r2SCAN predicts that a (101) slab of orthorhombic strontium zinc sulfide (Sr2ZnS3) (space group Pnma) has a surface energy σ of 0.6 J m⁻².
r2SCAN gives a (121) slab of tetragonal calcium iron oxide (CaFeO4) (space group I4_1/a) a surface energy σ of 1.0 J m⁻².
r²SCAN+U predicts that a (02-21) slab of rhombohedral silver manganese oxide (Ag4Mn3O8) (space group R32) (remark: may be polar) has a surface energy σ of 1.3 J m⁻².
r²SCAN+rVV10 gives a (11-2) slab of monoclinic lanthanum magnesium zirconium oxide (La2MgZrO6) (space group P2_1/c) a surface energy σ of 1.5 J m⁻².
r2SCAN predicts that the (102) surface of Pd2NbAl (space group P4/mmm) has a surface energy σ of 1.8 J m⁻².
r2SCAN gives a (10-1) slab of triclinic zinc tantalum oxide (ZnTaO3) (space group P-1) a surface energy σ of 0.6 J m⁻².
r2SCAN predicts that the (101) surface of Be2SnGeP4 (space group I-4) has a surface energy σ of 1.1 J m⁻².
r²SCAN+rVV10 gives a (041) slab of orthorhombic Ca3ZnAl intermetallic (space group Cmcm) a surface energy σ of 0.7 J m⁻².
r2SCAN predicts that a (11-3) slab of monoclinic Ti4V3 intermetallic (space group P2_1/m) has a surface energy σ of 2.1 J m⁻².
r2SCAN gives a (210) slab of tetragonal vanadium phosphide (V3P) (space group P4_2/n) a surface energy σ of 2.5 J m⁻².
r2SCAN predicts that a (100) slab of tetragonal iron zinc carbide (Fe6Zn2C) (space group P4/mmm) has a surface energy σ of 2.0 J m⁻².
r2SCAN predicts that a (211) slab of tetragonal praseodymium palladium antimonide (PrPd4Sb2) (space group P4_2/mnm) has a surface energy σ of 1.0 J m⁻².
r2SCAN gives the (010) surface of InSb(P2O7)2 (space group Pna21) (remark: perhaps lowered by a distortion) a surface energy σ of 0.9 J m⁻².
r2SCAN predicts that the tetragonal Ce3GeO8 (112) surface (space group I-42m) has a surface energy σ of 1.0 J m⁻².
r2SCAN predicts that the (310) surface of Y5SiS4 (space group I4/m) has a surface energy σ of 0.7 J m⁻².
r2SCAN gives the tetragonal ordered Mg0.5Hg0.5GeP2 (112) surface (space group I-4) (remark: may be polar) a surface energy σ of 0.8 J m⁻².
r2SCAN predicts that a (11-2) slab of monoclinic copper cadmium gallium sulfide (CuCd2GaS4) (space group Cm) has a surface energy σ of 0.4 J m⁻².
r2SCAN predicts that the (11-21) surface of TbMgPd (space group P-62m) has a surface energy σ of 1.1 J m⁻².
r2SCAN gives a (221) slab of cubic tungsten nickel nitride (W3Ni2N) (space group P4_132) (NSP calculation) a surface energy σ of 3.1 J m⁻².
r2SCAN predicts that the (103) surface of HoWC2 (space group Pnma) has a surface energy σ of 2.1 J m⁻².
r²SCAN+rVV10 predicts that the monoclinic Ag2CdSnSeS3 (110) surface (space group Pc) has a surface energy σ of 0.4 J m⁻².
r2SCAN predicts that a (100) slab of cubic Tm4PdTl intermetallic (space group F-43m) has a surface energy σ of 1.2 J m⁻².
r2SCAN predicts that a (01-12) slab of trigonal Ba2Ga3Sn intermetallic (space group P3m1) has a surface energy σ of 0.6 J m⁻².
r2SCAN predicts that a (110) slab of tetragonal LaMg4Ag2 intermetallic (space group P4_2/mnm) has a surface energy σ of 0.9 J m⁻².
r2SCAN predicts that the tetragonal Sc5SiSe4 (110) surface (space group I4/m) has a surface energy σ of 0.7 J m⁻².
r2SCAN predicts that the (110) surface of ZrW2 (space group Fd-3m) has a surface energy σ of 3.2 J m⁻².
r2SCAN predicts that a (210) slab of cubic Fe2CoAl intermetallic (space group F-43m) has a surface energy σ of 2.3 J m⁻².
r2SCAN predicts that the rhombohedral Ti4C3O (0001) surface (space group R-3m) has a surface energy σ of 1.4 J m⁻².
r²SCAN+D4 gives the (10-1) surface of TiS3 (space group P21/m) a surface energy σ of 0.3 J m⁻².
r2SCAN predicts that a (20-21) slab of hexagonal Hf6NiAl2 intermetallic (space group P-62m) (NSP calculation) has a surface energy σ of 2.1 J m⁻².
r²SCAN+rVV10 predicts that the hexagonal Sc4SbS3 (10-16) surface (space group P6_3/mmc) has a surface energy σ of 1.1 J m⁻².
r2SCAN predicts that the monoclinic Ca5Ge2N6 (11-1) surface (space group C2/c) has a surface energy σ of 1.1 J m⁻².